{"compound": "diamond cubic Si", "space_group": "Fd-3m, No. 227", "system": "vacancy–O complex (V(Si)–O(i)), charge -1, spin 1/2, about C2v symmetry, nucleus: Si with 4 Si at 2.36 to 2.37 Å, 3.97 Å from the atom with the most spin, mean of 2 alike", "method": "DD-PBE0 on HSE06 geometries", "remark": "rough, as it's sensitive to the k-mesh; the isotropic part lacks core polarization", "isotropic ²⁹Si hyperfine parameter A_iso [MHz]": -16.1, "A_dip(²⁹Si) (A∥ = A_iso + 2A_dip) [MHz]": -2.88}